DFT results

At the PBEsol (partly with r²SCAN force constants) + T-matrix and Boltzmann transport level, interstitial Si in wurtzite GaN (space group P63mc) (charge +4, no free-carrier scattering, 1e20 defects/cm³, averaged over directions) (remark: the same calculation in r2SCAN missed its lab check on dopants that give free carriers; the defect's scattering is probably a little low) shows a relative lowering of the 300 K lattice thermal conductivity of 65 % and a 300 K thermal resistivity rise due to defects of 8.3 m K/kW.
At the RPBE//rev-vdW-DF2 level, breakdown of CH2NH already adsorbed on Al/Ni-terminated NiAl(110) into CH2* and NH* shows a forward barrier Ea,fwd, referenced to the adsorbed reactant of 1.06 eV and an ETS relative to the gas-phase reactant of 0.69 eV.
According to rev-vdW-DF2, N(ads) on Rh(111) predosed with O to 9.9 atoms per nm² (1.01 nm² surface supercell) (remark: the layer rearranges into a higher form than its reference, and a lower one may exist; the search may have missed a lower arrangement of the layer) has a net adsorbate charge (Bader partitioning of the electron density) of -0.62 e, a work function shift upon adsorption of -0.03 eV and an ω_max of the adsorbate (harmonic) of 554 cm-1.
At the HSE06-D3(BJ)//r²SCAN+rVV10 level, the reaction CH3(g) + H* → CH4(g) (abstraction by a radical) at a surface C atom on H-covered diamond(111) (surface cell area 0.88 nm²) (remark: not checked against measurements) shows an adsorption energy prior to reaction, negative for binding of -0.13 eV, a ΔE_rxn from the separated reactants to the separated products of -0.29 eV, a reaction energy ΔE, separated reactants → adsorbed products (before desorption) of -0.45 eV and a desorption energy of the gas-phase product of 0.16 eV.
According to transition-state theory on HSE06-D3(BJ)//r²SCAN+rVV10, the reaction Ge-H* + SnCl4 → Ge-Cl* + SnHCl3 on dimerized Ge(100)-(2×1) surface saturated with one H atom per dimer atom (surface cell area 1.28 nm², p = 10 Pa) (remark: r2SCAN+rVV10 missed its lab check on sticking probabilities) has an Arrhenius activation energy at 250 °C, relative to the adsorbed state of 0.89 eV, a base-10 logarithm of the unimolecular rate constant from the adsorbed state in s⁻¹ at 250 °C of 3.7, a log10 kr (reverse reaction, kr in s⁻¹) at 250 °C of 3.9 and a decadic logarithm of the reaction probability per incident molecule at 250 °C of -7.2.
According to ωB97M-V//ωB97X-D3(BJ), the gas-phase dissociation Ti(OtBu)2⁻ → Ti(OtBu)⁻ + OtBu (remark: not checked against measurements) has a ΔE of dissociation at 0 K of 4.89 eV.
According to transition-state theory on rev-vdW-DF2//r²SCAN+rVV10, the reaction O-H* + Ru(tmm)(CO)3 → O-Ru(CO)3(tmm·H)* (Ru(tmm)(CO)3 = tricarbonyl(trimethylenemethane)ruthenium) at a full inhibitor layer of (dimethylamino)trimethylsilane (bound by SiMe3(NMe2) + H* → SiC3H9* + C2H7N; 2.8 per nm²), less one molecule per cell, on amorphous SiO2 with 4.1 OH/nm² (surface cell area 1.45 nm², p = 10 Pa) (remark: not checked against measurements; one patch of a glass that a learned potential made; the product can fall back, so it assumes a further step that takes 1 s; the slab has a lower form; with estimated vibrations) has a log10 of the site-normalized net reaction rate in s⁻¹ at 150 °C, with competing channels neglected of -15.9, a log10 of the site-normalized net reaction rate in s⁻¹ at 250 °C, with competing channels neglected of -15.6 and a log10 of the site-normalized net reaction rate in s⁻¹ at 350 °C, with competing channels neglected of -15.4.
At the HSE06//r²SCAN+rVV10 level, the removal of one surface atom as MgF2(g) on initially bare MgO(100) after substitution of 8.5 O per nm², each by 2 F (surface unit cell of 1.41 nm²) (remark: not checked against measurements; a rebuilt layer, which a real surface needn't reach; an upper bound) shows an energy cost of removal at the easiest site found, with any ligands abstracted from the surface of 4.35 eV.
According to CCSD(T)//ωB97X-D3(BJ), the gas-phase dissociative ionization e⁻ + SiMe2(NMe2) → SiMe2⁺ + NMe2 + 2 e⁻ (remark: not checked against measurements) has a thermochemical threshold Eth(0 K) of 10.76 eV.
According to r²SCAN with spin–orbit coupling, Al3LaNi2 (space group Cmcm) (r2SCAN-optimized geometry, lattice parameters a > b > c) has an areal ballistic conductance for transport normal to the (001) plane of 0.347 ×10¹⁵ S/m², an areal ballistic conductance for transport normal to the (100) plane of 0.435 ×10¹⁵ S/m², an areal ballistic conductance for transport normal to the (010) plane of 0.367 ×10¹⁵ S/m², an areal ballistic conductance for transport normal to the (110) plane of 0.400 ×10¹⁵ S/m², an areal ballistic conductance for transport normal to the (101) plane of 0.364 ×10¹⁵ S/m² and an areal ballistic conductance for transport normal to the (011) plane of 0.336 ×10¹⁵ S/m².
According to r²SCAN+rVV10, polar orthorhombic (Pca21) Hf0.5Zr0.5O2 with Ca on 6.25% of the cation sites and compensating vacancies on 3.12% of the O sites ((111) film at 0% biaxial strain, one quasi-random Hf15Zr15Ca2O62 cell) (remark: not checked against measurements) has a lattice constant a of 5.252 angstrom, a unit-cell parameter b of 5.048 angstrom and a unit-cell dimension along the c axis of 5.107 angstrom.
At the PBEsol on r²SCAN geometries level, Ti diffusing by the vacancy mechanism in tungsten silicide (WSi2) (space group I4/mmm) (substitutional on the W site, paired with V_W) (remark: not checked against measurements; an upper bound; activation energies built on it missed their lab check) shows a migration energy in the (001) plane of 6.75 eV and a maximum saddle-point energy of the dopant-moving jumps, with the lowest dopant–vacancy pair as zero of 5.19 eV.